Simulation summary

Crystal, Symmetry, Case, Method, Electron affinity [eV]
LiSeAsS (010), Cm, t_film = 5.3 Å, r2SCAN, 3.8
ordered W0.5Mo0.5S2, Pc, "freestanding sheet, 2 monolayers", HSE06+D3, 3.9
GaSiO3 (11-20), P-31m, t_film = 9.4 Å, TASK, 2.7
Cs2PdI2Cl4, I4/mmm, "(100) surface, 16.1 Å film", PBEsol, 5.6
Na4UO5 (001), I4/m, t_film = 4.6 Å, r2SCAN, 2.1
ordered PbS0.5Se0.5 (001), P4/nmm, t_film = 12.3 Å, r²SCAN+SOC, 3.6
β-Be3N2 (10-10), -, t_film = 9.8 Å, r²SCAN+D3(BJ)-ATM, 1.9
K2CaSn2S4, C2/m, "(100) surface, 6.5 Å film", r²SCAN+D3(BJ), 2.4
Fr2ThI6 (10-10), P-3m1, t_film = 21.8 Å, r2SCAN, 2.3
MgCdS2, Pmmn, "(010) surface, 13.2 Å film", r2SCAN, 3.8
ordered Zr0.5Ti0.5GeO4 (010), Cmm2, t_film = 9.8 Å, PBEsol, 5.9
4H-PbI2, P63mc, "sheet, 2 layers", HSE06@PBE, 3.6